Simulation summary

crystal; symmetry; method; imaginary dielectric function ε_2 (interband only) at 3 eV; imaginary dielectric function ε_2 (interband only) at 5 eV
Sc2MgZn5; Amm2; r2SCAN meta-GGA; 12; 9.7